crystal	symmetry	system	method	remark	result
BaSrTi2O6	I4mm	(100) surface	the study of adsorption in HSE06 (starting from r2SCAN's structures)	-	adsorption energy of CO by HSE06 -0.29 eV
CoNi₇Si₈	No. 2	Oᵢ	r²SCAN	-	binding energy of one added O atom 0.14 eV; volume that one added O atom takes up 11.8 Å³; change of the cell's net moment with one O atom added 0.00 μB
Zn3WN4	Pmn21	-	r2SCANh	-	formation energy -0.4 eV/atom
Ruddlesden–Popper NaNdTiO₄	No. 129	-	HSE06	4f levels left out	calculated band gap 4.3 eV